Computed values

At the r²SCAN+rVV10 level, Rb4PaU3Te8 (No. 166) shows a formation energy from the elements of -1.2 eV/atom. At the DFT-r2SCAN level, Mg2CrH6 (No. 225) shows a formation energy from the elements of -0.1 eV/atom. At the r²SCAN+rVV10 level, C16H12AgClN2O4S (No. 2) shows a formation energy from the elements of 0.0 eV/atom. According to DFT-r2SCAN, Co10GeB3 (No. 225) has a formation energy from the elements of -0.1 eV/atom. At the DFT-r2SCAN level, LaAg2SnSi (I4mm) shows a formation energy from the elements of -0.5 eV/atom. At the DFT-r2SCAN level, Cr4SnSe8 (No. 166) shows a formation energy from the elements of -0.7 eV/atom. At the DFT-r2SCAN level, Mg5Ga (No. 38) shows a formation energy from the elements of 0.0 eV/atom. According to DFT-r2SCAN, CsAsF6 (No. 148) has a formation energy from the elements of -2.7 eV/atom. According to DFT-r2SCAN, Pt2ZnAl (No. 123) has a formation energy from the elements of -0.8 eV/atom. According to DFT-r2SCAN, Zr4CoCu (No. 124) has a formation energy from the elements of -0.1 eV/atom. According to DFT-r2SCAN, Ti2Mo2Rh (No. 139) has a formation energy from the elements of -0.5 eV/atom. According to r²SCAN+rVV10, Rb3CaNp2S6 (C2/m) has a formation energy from the elements of -1.9 eV/atom.